| Formula | Symmetry | Theory | Highest zone-center phonon frequency of the computed cell [cm⁻¹] |
|---|---|---|---|
| Hg4BrCl5I2 | #42 | rVV10 | 236.4 |